Calculated properties

[optB88-vdW] TaWSe₄ (space group C2/m), uniaxially strained by +3% along [001], zero transverse strain: calculated bandgap = 0.00 eV
[DFT-LDA] Rb2S3 (space group Cmc21), -0.5% biaxial strain in the (100) plane: calculated bandgap = 1.13 eV
[DFT (PBEsol)] In₂Ga₂SbBi₃ (space group Pm): E_f = 0.03 eV atom⁻¹
[DFT-LDA] NaLaZr₂O₆ (space group P4/mmm), under 16 GPa: calculated bandgap = 3.22 eV
[PET-MAD-S 1.6 (machine-learned potential)] Pb2CGe (space group Cm): B_0 = 48 GPa
[DFT (PBEsol)] Ta₅ZrC₃Si₃ (space group Cm): volume = 14.0 Å3/atom
[PET-OMAD-S (machine-learned potential)] wurtzite LiF (space group P6₃mc), (0001) plane strained biaxially by -2%: E_strain = 2.498 meV/atom, average in-plane stress (tensile positive) = -2.151 GPa
[PET-MAD-S 1.6+D3(BJ) (machine-learned potential)] BiTaF₈ (space group Cmmm): E_f = -3.00 eV atom⁻¹
[r2SCAN meta-GGA] PtZrTiS₆, free-standing 2D crystal, cell parameters taken from HfZrTiS₆: electron affinity (EA) = 5.37 eV
[PET-MAD-S 1.6 (machine-learned potential)] ordered SnSe₁.₂₅S₀.₇₅ (space group Cm), (010) plane strained biaxially by +2%: volume = 26.5 Å3/atom
[DFT (PBEsol)] 2H-SiC, (0001) plane strained biaxially by -1%: static dielectric constant κ = 10.5 [experimental value: unstrained SiC (6H, P63mc): static permittivity 9.66 (300 K)]
[PBE+D3] AuHO (space group Aem2), (100) plane strained biaxially by -0.8% (remark: doubtful: the gap is so narrow that the bands may be inverted): directional harmonic mean hole mass ⟨1/m_h*⟩⁻¹ = 0.448 mₑ
[DFT (PBEsol)] ordered CdSe₀.₅Te₀.₅ (space group R3m): Hill shear modulus = 14.90 GPa, Young's modulus E in the Hill approximation = 40.40 GPa, energy per atom referenced to the P3m1 structure = -2.33 meV/atom, isotropic Poisson ratio (VRH) = 0.355, v_L (polycrystal) = 3.385 km/s
[WC] ordered CdS₀.₅Se₀.₅ (space group Cm): volume = 26.6 Å3/atom
[MACE-MPA-0 (machine-learned potential)] ordered SrHf₀.₅Zr₀.₅O₃ (space group Pmm2) (remark: without LO-TO splitting): top zone-centre optical mode = 780 cm-1
[PBE+U] VIr₂O₆ (space group P4₂/mnm): E_f = -1.67 eV atom⁻¹